Calculated properties

Calculations on the reaction CH3NC(CH3)(O)O* → CH3NC(CH3)O* + O* on Cu(111) with RPBE//rev-vdW-DF2 (remark: not checked against measurements) yield a ΔE of reaction with adsorbates at infinite separation of -1.53 eV. With RPBE//rev-vdW-DF2, we obtain for dissociation of adsorbed Ru(cyclo[CCHCHCHCH])(C2H5)(CO)2 into Ru(C2H5)(CO)2* and cyclo[CCHCHCHCH]* on Ru(10-11) (remark: this method puts whole depositions too far uphill; a ligand is bound by another atom than usual; an adsorbate's ring lies on the surface, and has nearly left its metal) a ΔE of reaction with adsorbates at infinite separation of 0.00 eV. Calculations on the reaction N-H* + N-Ga(NH2)2* → (N)2Ga(NH2)* + NH3 (condensation; following N-H* + GaMe3 → N-GaMe2* + CH4 and then N-GaMe2* + NH3 → N-GaMe(NH2)* + CH4 and then N-GaMe(NH2)* + NH3 → N-Ga(NH2)2* + CH4; the grafted Ga is bonded to one N and one NH2 of the surface) on (0001) surface of β-Si3N4 covered with NH2 (6.0 nm⁻²) and NH (6.0 nm⁻²) (1.50 nm² supercell) with HSE06-D3(BJ)//r²SCAN+rVV10 (remark: not checked against measurements) yield an energy of reaction including desorption of the gaseous product of 0.98 eV, a ΔEr (to separated products, best site found) of 0.43 eV, a reaction energy excluding product desorption of 0.12 eV and an E_des of the gas-phase product of 0.86 eV. Calculations on the etch step (*Ge)SiH3 → *GeH + SiH2(g) (SiH2 leaving) on (111)-oriented germanium in which every top surface atom carries one H atom (1.25 nm² surface cell) with HSE06-D3(BJ)//r²SCAN+rVV10 with a CCSD(T) cluster correction (remark: r2SCAN+rVV10 missed its lab check on desorption) yield a ΔE for the reaction giving separated products of 2.96 eV. With RPBE//rev-vdW-DF2, we obtain for the SiHCl3* → SiHCl2* + Cl* reaction on tmm-precovered (2.1 tmm/nm²) RuSi(110) of CsCl type with Ru/Si termination (0.97 nm² cell, tmm: trimethylenemethane) (remark: not checked against measurements; it may split as it lands) a ΔE of reaction with adsorbates at infinite separation of -0.63 eV. Calculations on CH3OH(a) → CH3(a) + OH(a) on Mo(321) precovered with 2.7 × 10¹⁴ CH2CHCH2/cm² (surface cell area 1.11 nm²) with optB88-vdW//rev-vdW-DF2 (remark: not checked against measurements) yield a ΔE of reaction with adsorbates at infinite separation of -1.94 eV. With r²SCAN+rVV10, we obtain for the reaction Si-C + HBr → Si-Br + H-C of one molecule with one Si-C bond in non-crystalline silicon oxycarbide containing 9 atom % C but no H (simulation cell Si42C10O64) (cleavage of one 1.97 Å bond chosen for a low-lying transition state, between an attacked Si bonded to 2 O and 2 C and a leaving C bonded to 4 Si at 84°, 104° and 129° to the cleaved bond) (remark: this method missed its lab check on reaction energies; the glass is a bond-switching model) an overall reaction energy from the free gas molecule and guest-free glass to the product (negative if downhill) of 0.45 eV. Calculations on the reaction O-H* + Ga(NMe2)3 → O-Ga(NMe2)2* + HNMe2 (first ligand exchange) on hydroxylated α-Al2O3(0001), with 15.3 bridging OH per nm² (1.37 nm² cell) with rev-vdW-DF2//r²SCAN+rVV10 (remark: not checked against measurements; other bonds change too) yield an overall reaction energy ΔE (isolated reactants → isolated products) of -0.95 eV, a reaction energy ΔE from non-interacting reactants to adsorbed products, desorption not included of -1.59 eV and an E_des of the gas-phase product of 0.64 eV. With RPBE//rev-vdW-DF2, we obtain for the elementary step SiH2Cl2* → SiH2Cl* + Cl* on NiSi(111) (Ni/Si termination) precovered with 6.9 Cl nm⁻² (surface cell area 1.16 nm²) (remark: not checked against measurements; the layer rearranges into a higher form than its reference, and a lower one may exist) a ΔE of reaction with adsorbates at infinite separation of 0.89 eV. With r²SCAN+rVV10//rev-vdW-DF2, we obtain for the reaction Ti(CH3CH(CH3)O)2* → Ti(CH3CH(CH2)O)(CH3CH(CH3)O)* + H* on Si/Ti-terminated Ti5Si3(0001) (remark: this method puts whole depositions too far uphill; run without spin, with rev-vdW-DF2's change with spin added; the program warned about an electronic state) a ΔE of reaction with adsorbates at infinite separation of -1.72 eV. Calculations on the reaction Al(iPr-amd)(CH3)* → Al(iPr-amd)* + CH3* on Co(0001) (iPr-amd: N,N'-diisopropylacetamidinate) with optB88-vdW//rev-vdW-DF2 (remark: this method puts whole depositions too far uphill) yield a ΔE of reaction with adsorbates at infinite separation of -0.24 eV. With r²SCAN on r²SCAN+rVV10 geometries, we obtain for the reaction Si-O + H2 → Si-H + H-O of one molecule with one Si-O bond in Si44O66 model of amorphous SiOₓ with x = 1.5 (single 1.66 Å Si-O bond singled out for a low TS, attacked Si center bearing 2 O and 2 Si, outgoing O attached to 2 Si with its other bond 147° from the one that breaks) (remark: the same calculation in r2SCAN+rVV10 missed its lab check on reaction energies; the glass is a bond-switching model) an overall reaction energy from the free gas molecule and guest-free glass to the product (negative if downhill) of 1.09 eV. With optB88-vdW//rev-vdW-DF2, we obtain for the reaction Pt(CH3)3(Cp)* → Pt(CH2)(CH3)2(Cp)* + H* on Pt(111) (remark: this method puts whole depositions too far uphill; an adsorbate's ring lies on the surface, and has nearly left its metal) a ΔE of reaction with adsorbates at infinite separation of -1.47 eV. With rev-vdW-DF2, we obtain for the reaction Ir(hfac)(CO)2* + O* → Ir(hfac)(CO)* + CO2* on Ir(211) (hfac: hexafluoroacetylacetonate) (remark: this method puts whole depositions too far uphill) a ΔE of reaction with adsorbates at infinite separation of 0.50 eV. Calculations on CH2NH2(a) → CHNH2(a) + H(a) on the Si-terminated (110) face of Mo5Si3 with optB88-vdW//rev-vdW-DF2 (remark: not checked against measurements) yield a ΔE of reaction with adsorbates at infinite separation of -0.02 eV. With r²SCAN+rVV10, we obtain for the reaction B-O + HBr → B-Br + H-O of one molecule with one B-O bond in BPSG oxide with atomic ratios B/Si = 3/14 and P/Si = 2/14 (simulation cell Si28B6P4O75) (mean from a sample of 3 typical bonds) (remark: this method missed its lab check on reaction energies; the glass is a bond-switching model; at some sites the attacked bond doesn't fully break) an overall reaction energy from the free gas molecule and guest-free glass to the product (negative if downhill) of 0.68 eV. With rev-vdW-DF2, we obtain for the reaction AlH3I* + ZrI3* → ZrHI3* + AlH2I* on Al-terminated D023-ZrAl3(110) (remark: this method puts whole depositions too far uphill) a ΔE of reaction with adsorbates at infinite separation of -0.67 eV. With r²SCAN+rVV10, we obtain for the etch step (*Si)3SiCl + Br2(g) → (*Si)2SiBrCl + *SiBr (Br2 breaking the Si-Si back bond) on Si(111), with one Cl on each top Si atom (1.15 nm² cell) (remark: not checked against measurements; an adsorbed atom ends beneath the surface) an energy change of reaction from isolated reactants to product, best site found of 2.41 eV. Calculations on the Ti(CH3)Cl3 + AlCl3 → Ti(CH3)Cl2 + AlCl4 reaction with all species adsorbed on Al-terminated Al3Ti(110) with optB88-vdW//rev-vdW-DF2 (remark: this method puts whole depositions too far uphill) yield a ΔE of reaction with adsorbates at infinite separation of 0.73 eV. Calculations on the reaction HI* → H* + I* on Rh(111) precovered with 1.9 acac per nm² (1.57 nm² cell, acac: acetylacetonate) with rev-vdW-DF2 (remark: not checked against measurements) yield a ΔE of reaction with adsorbates at infinite separation of -1.99 eV. With rev-vdW-DF2//r²SCAN+rVV10, we obtain for the etch step (*Ge)2(*SiH)Ge• + IF5(g) → (*Ge)2(*SiH)GeF + IF4(g) (the dangling bond taking F from IF5) on H/Si0.5Ge0.5(100)-(2×1) at a coverage of one H on each dimer atom (1.22 nm² surface cell) (remark: not checked against measurements; one random arrangement of the alloy; other bonds change too) an overall reaction energy (isolated reactants to isolated products) of -0.97 eV, an adsorbed product complex energy with respect to the isolated reactants of -2.58 eV and a desorption energy E_des of the volatile product of 1.62 eV. With ωB97M-V//r²SCAN+rVV10, we obtain for the reaction O-W(NtBu)2(NMe2)* + OH → O-W(NtBu)2(OH)* + NMe2 (ligand's substitution by a radical; following O-H* + W(NtBu)2(NMe2)2 → O-W(NtBu)2(NMe2)* + HNMe2; the grafted W is bonded to one O of the surface) on α-cristobalite SiO2(101) with 4.9 single silanols per nm² (1.63 nm² cell) (remark: not checked against measurements) a reaction energy ΔE, separated reactants → separated products of -0.94 eV, a ΔE_rxn from the separated reactants to the separated products, at the most favourable site found of -1.04 eV, a product-complex energy relative to the separated reactants (products adsorbed, not yet desorbed) of -1.60 eV and a desorption energy of the gas-phase product of 0.66 eV. With optB88-vdW//rev-vdW-DF2, we obtain for the reaction Si2H6* → 2 SiH3* on Si-terminated IrSi(011) (axes b < a < c) precovered with 2.5 CH2CHCH2 per nm² (surface cell area 1.57 nm²) (remark: not checked against measurements; it may split as it lands) a ΔE of reaction with adsorbates at infinite separation of -2.63 eV. With rev-vdW-DF2, we obtain for the reaction Hf(N(CH3)2)2Cp(NH)* → Hf(HN(CH3)2)(N(CH3)2)CpN* on Hf/N-terminated HfN(100) (remark: this method puts whole depositions too far uphill) a ΔE of reaction with adsorbates at infinite separation of 1.02 eV.